DFT results

Compound	Space group	Case	Method	Remark	Result
Hf₄S₂Se₅Te	P3m1	neutral Vac_S center (site 1 of 2), 48 atoms/cell	r²SCAN+D3(BJ)	-	mean outward shift of the defect site's first shell of neighbours 0.023 Å; largest shift of a host atom 0.046 Å
ordered Ta₀.₅Nb₀.₅Mo	P4/mmm	W_Mo center, 12.5% W substitution	HSE06	-	density of states within about 0.4 eV of the Fermi level 0.631 states/eV per atom
FeCo4Ni4	I4/mmm	(001) surface, 3.5 Å film	r²SCAN+rVV10	-	largest spin moment on one atom 3.292 μB
MgCd2Se3	C2/m	(110) surface, 11.2 Å film	HISS+SOC	-	ionization potential 5.65 eV
Sr₂SbBr	R3̄m	(112̄0) face, d_slab = 7.1 Å	HSE06	-	mean distance to the nearest neighbour 3.195 Å; distance between the film's outermost nuclei 5.125 Å; shortest distance between two atoms 3.175 Å
Cs₂GeCl₅I	I4mm	-	r2SCAN	-	hole mass (harmonic mean over directions) 1.150 m_e; shear modulus (Hill average) 6.48 GPa; Young's modulus (Hill average) 16.41 GPa; elastic constant C11 22.29 GPa; elastic constant C12 6.49 GPa; elastic constant C13 8.68 GPa
Y4RuCu3	P4/mmm	(110) surface, 9.6 Å film	HSE06	-	work function 3.34 eV
CdCo2F6	P-31m	(11-20) surface, 10.3 Å film	PBEsol	-	net magnetic moment 0.67 μB per atom
Pd2SnTe3Se3	Cm	-	PBEsol	-	lattice constant a 12.29 Å; lattice constant b 3.982 Å; lattice constant c 8.586 Å
Nb₅Al	Cmmm	(010) face, d_slab = 13.6 Å	rev-vdW-DF2	-	density of states within about 0.2 eV of the Fermi level 1.048 states/eV per atom
BaAuO₂	P6₃/mmc	(112̄0) face, d_slab = 10.5 Å	r²SCAN+D3(BJ)	doubtful: a missing or small moment may come from starting with too little spin, or none	calculated band gap 0.00 eV
VMoP2	P-3m1	(10-10) surface, 10.9 Å film	vdW-DF3-opt1	doubtful: it includes the strain energy of another functional's geometry	surface energy 1.99 J/m²
MgCdZn₄O₆	Pm	neutral Vac_O center (site 4 of 6), 24 atoms/cell	HSE06	-	mean outward shift of the defect site's first shell of neighbours -0.151 Å; largest shift of a host atom 0.343 Å
Ba2Se3	Cmc21	(010) surface, 13.2 Å film	HSE06	-	calculated smallest direct gap 2.292 eV
Ca2Au10AlGa	P-4m2	-	PBEsol	-	density of states within about 0.4 eV of the Fermi level 0.355 states/eV per atom; energy of mixing from CaAu5Ga and CaAu5Al in the I-4m2 structure -0.846 meV/atom
La₄SiAs₂Se	P2/m	Bi_Si center, 1-in-4 replacement	r2SCAN	doubtful: the average over energy may be far from the value at the Fermi level itself, and can even change the other way	density of states within about 0.4 eV of the Fermi level 0.212 states/eV per atom